Simulation summary

Ge<sub>2</sub>CO<sub>2</sub> (I-4m2, no. 119) was studied in LDA+U, where its computed band gap equals 1.36 eV.

CsGeClI<sub>2</sub> (Pmm2, no. 25) was studied in r²SCAN, where its computed band gap equals 0.82 eV.